DFT results

[DFT-r2SCAN] amorphous indium gallium oxide with an atomic In:Ga ratio of 2:1, In atom (neighbours O at 2.10, 2.11, 2.17, 2.43, 2.44 and 2.55 Å; H at 1.96 Å; nearest metal Ga at 3.20 Å; 1.96 Å from the defect) at interstitial H (charge -1; as H on metal; nearest metals In at 2.0 Å, In at 2.0 Å, Ga at 3.0 Å, Ga at 3.2 Å and In at 3.5 Å) (remark: such values missed their lab check, which had only other elements; a learned potential made the glass; usually not the lowest form at this charge; includes a lasting rearrangement of the glass; the sign means little, as η is near 1): C_Q(¹¹⁵In) = -225 MHz, asymmetry parameter η of the electric field gradient tensor = 0.90
[HSE06 on r²SCAN geometries] amorphous mixed oxide of indium, gallium and zinc in the atomic proportions 3:2:1, In atom (bonded to 5 O; to 6 O without the defect; 2.48 Å from the defect) at an O vacancy (charge +2; the missing O was bonded to 3 In and 1 Ga; nearest metals In at 2.3 Å, In at 2.4 Å, Ga at 2.4 Å, In at 2.5 Å and Ga at 3.7 Å) (remark: such values missed their lab check, which had only other elements; a learned potential made the glass): C_Q(¹¹⁵In) = 295 MHz
[HSE06 on r²SCAN geometries] amorphous mixed oxide of indium, gallium and zinc in the atomic proportions 2:1:3, In atom (with a share of the trapped electrons; neighbours O at 2.08, 2.12 and 2.31 Å; nearest metal Zn at 2.61 Å; 1.79 Å from the defect) at an O vacancy holding one H (charge -1; as H on metal; the missing O was bonded to 2 In and 2 Zn; nearest metals Zn at 1.7 Å, In at 1.8 Å, Zn at 2.0 Å, In at 2.4 Å and In at 3.5 Å) (remark: such values missed their lab check, which had only other elements; a learned potential made the glass; it may ionize in a larger cell; metals trap two of the electrons, and in HSE06 such forms are almost never as stable as charge +1): C_Q(¹¹⁵In) = -459 MHz, asymmetry parameter η of the electric field gradient tensor = 0.60
[DFT-r2SCAN] amorphous indium zinc oxide with an atomic In:Zn ratio of 5:1, In atom (bonded to 5 O; 3.96 Å from the defect) at an O vacancy (charge 0; the missing O was bonded to 3 In; nearest metals In at 1.7 Å, In at 1.8 Å, In at 2.1 Å, In at 3.5 Å and In at 3.8 Å) (remark: such values missed their lab check, which had only other elements; a learned potential made the glass; it may ionize in a larger cell): C_Q(¹¹⁵In) = 231 MHz, asymmetry parameter η of the electric field gradient tensor = 0.74
[r²SCAN with semicore states] amorphous mixed oxide of indium, gallium and zinc in the atomic proportions 10:1:1, In atom (bonded to 6 O at 2.12 to 2.27 Å), melt-quench model no. 7, without defects (remark: such values missed their lab check, which had only other elements; a learned potential made the glass): C_Q(¹¹⁵In) = -175 MHz
[LAK on r²SCAN geometries] amorphous mixed oxide of indium, gallium and zinc in the atomic proportions 1:3:2, In atom (bonded to 5 O; to 6 O without the defect; 2.15 Å from the defect) at an O vacancy (charge +2; the missing O was bonded to 1 In, 2 Ga and 1 Zn; nearest metals In at 2.1 Å, Zn at 2.3 Å, Ga at 2.4 Å, Ga at 2.4 Å and In at 2.8 Å) (remark: such values missed their lab check, which had only other elements; a learned potential made the glass): C_Q(¹¹⁵In) = 227 MHz
[DFT-r2SCAN] amorphous indium gallium oxide with an atomic In:Ga ratio of 1:5, In atom (bonded to 5 O; 2.61 Å from the defect) at an O vacancy holding two H (charge +2; as one H on metal and a hydroxyl; the missing O was bonded to 3 Ga; nearest metals Ga at 1.9 Å, Ga at 1.9 Å, Ga at 3.1 Å, Ga at 3.8 Å and Ga at 3.9 Å) (remark: such values missed their lab check, which had only other elements; a learned potential made the glass): C_Q(¹¹⁵In) = -232 MHz, asymmetry parameter η of the electric field gradient tensor = 0.18
[LAK on r²SCAN geometries] amorphous mixed oxide of indium, gallium and zinc in the atomic proportions 3:1:1, In atom (neighbours O at 2.10, 2.11, 2.20 and 2.21 Å; H at 1.82 Å; nearest metal In at 3.24 Å; 1.82 Å from the defect) at an O vacancy with one H 3.9 Å away (charge +1; as H on metal; the missing O was bonded to 1 In and 3 Zn; the metals nearest to the vacant site are Zn at 2.0 Å, Zn at 2.1 Å, Zn at 2.4 Å, In at 2.5 Å and In at 3.0 Å) (remark: such values missed their lab check, which had only other elements; a learned potential made the glass): C_Q(¹¹⁵In) = -116 MHz, asymmetry parameter η of the electric field gradient tensor = 0.71
[LAK on r²SCAN geometries] amorphous In-Ga oxide (In:Ga = 1:2), In atom (neighbours O at 2.04, 2.07, 2.13, 2.23, 2.33 and 2.59 Å; nearest metal Ga at 3.15 Å; 2.71 Å from the defect) at interstitial H (charge +1; as a hydroxyl; nearest metals Ga at 2.5 Å, Ga at 2.7 Å, Ga at 2.7 Å, In at 2.7 Å and Ga at 3.3 Å) (remark: such values missed their lab check, which had only other elements; a learned potential made the glass; the sign means little, as η is near 1): C_Q(¹¹⁵In) = 379 MHz, asymmetry parameter η of the electric field gradient tensor = 0.95
[HSE06 on r²SCAN geometries] amorphous mixed oxide of indium, gallium and zinc in the atomic proportions 5:1:6, In atom (with a share of the trapped electrons; neighbours O at 2.05, 2.18 and 2.18 Å; nearest metal In at 2.89 Å; 1.56 Å from the defect) at an O vacancy (charge 0; the missing O was bonded to 2 In and 2 Zn; nearest metals In at 1.6 Å, In at 1.9 Å, Zn at 2.3 Å, Zn at 2.7 Å and Zn at 2.9 Å) (remark: such values missed their lab check, which had only other elements; a learned potential made the glass): C_Q(¹¹⁵In) = -403 MHz, asymmetry parameter η of the electric field gradient tensor = 0.63
[DFT-r2SCAN] amorphous mixed oxide of indium, gallium and zinc in the atomic proportions 2:1:2, In atom (bonded to 6 O; 3.76 Å from the defect) at an O vacancy holding one H (charge +1; as H on metal; the missing O was bonded to 2 In and 1 Ga; nearest metals In at 2.0 Å, Ga at 2.0 Å, In at 2.1 Å, Ga at 3.2 Å and Zn at 3.6 Å) (remark: such values missed their lab check, which had only other elements; a learned potential made the glass; includes a lasting rearrangement of the glass): C_Q(¹¹⁵In) = 108 MHz, asymmetry parameter η of the electric field gradient tensor = 0.68
[DFT-r2SCAN] amorphous mixed oxide of indium, gallium and zinc in the atomic proportions 4:1:1, In atom (bonded to 6 O; 3.36 Å from the defect) at interstitial H (charge -1; as H on metal; nearest metals In at 1.8 Å, In at 2.1 Å, Zn at 3.0 Å, In at 3.1 Å and In at 3.4 Å) (remark: such values missed their lab check, which had only other elements; a learned potential made the glass; usually not the lowest form at this charge; the sign means little, as η is near 1): C_Q(¹¹⁵In) = 220 MHz, asymmetry parameter η of the electric field gradient tensor = 0.97
[DFT-r2SCAN] amorphous indium zinc oxide with an atomic In:Zn ratio of 1:2, In atom (with a share of the trapped electrons; neighbours O at 2.17, 2.20, 2.23, 2.24 and 2.24 Å; nearest metal Zn at 3.17 Å; 2.1 Å from the defect) at an O vacancy (charge 0; the missing O was bonded to 2 In and 2 Zn; nearest metals Zn at 1.7 Å, In at 2.1 Å, In at 2.1 Å, Zn at 2.7 Å and Zn at 3.3 Å) (remark: such values missed their lab check, which had only other elements; a learned potential made the glass; it may ionize in a larger cell): C_Q(¹¹⁵In) = -138 MHz, asymmetry parameter η of the electric field gradient tensor = 0.62
[DFT-r2SCAN] amorphous mixed oxide of indium, gallium and zinc in the atomic proportions 3:1:2, In atom (with a share of the trapped electrons; neighbours O at 2.16, 2.30, 2.44, 2.47 and 2.56 Å; nearest metal Zn at 2.69 Å; 1.86 Å from the defect) at an O vacancy holding one H (charge -1; as H on metal; the missing O was bonded to 1 In and 2 Zn; nearest metals Zn at 1.8 Å, In at 1.9 Å, Zn at 1.9 Å, In at 3.1 Å and Ga at 3.5 Å) (remark: such values missed their lab check, which had only other elements; a learned potential made the glass; it may ionize in a larger cell; metals trap two of the electrons, and in HSE06 such forms are almost never as stable as charge +1): C_Q(¹¹⁵In) = -416 MHz, asymmetry parameter η of the electric field gradient tensor = 0.21
[LAK on r²SCAN geometries] amorphous In-Zn oxide (In:Zn = 1:1), In atom (with a share of the trapped electrons; neighbours O at 2.14, 2.15 and 2.20 Å; nearest metal Zn at 2.71 Å; 1.45 Å from the defect) at an O vacancy (charge 0; the missing O was bonded to 1 In and 3 Zn; nearest metals In at 1.5 Å, Zn at 1.9 Å, Zn at 2.2 Å, Zn at 2.9 Å and Zn at 3.3 Å) (remark: such values missed their lab check, which had only other elements; a learned potential made the glass): C_Q(¹¹⁵In) = -293 MHz, asymmetry parameter η of the electric field gradient tensor = 0.74
[DFT-r2SCAN] amorphous In-Ga-Zn oxide (In:Ga:Zn = 2:1:1), In atom (with a share of the trapped electrons; neighbours O at 2.14, 2.17, 2.21 and 2.39 Å; H at 2.30 Å; nearest metal Zn at 2.88 Å; 1.89 Å from the defect) at an O vacancy with one H 2.6 Å away (charge -1; as H on metal; the missing O was bonded to 2 In and 2 Zn; the metals nearest to the vacant site are Zn at 1.6 Å, In at 1.9 Å, In at 2.1 Å, Zn at 2.5 Å and Zn at 3.5 Å) (remark: such values missed their lab check, which had only other elements; a learned potential made the glass; metals trap two of the electrons, and in HSE06 such forms are almost never as stable as charge +1): C_Q(¹¹⁵In) = 234 MHz, asymmetry parameter η of the electric field gradient tensor = 0.51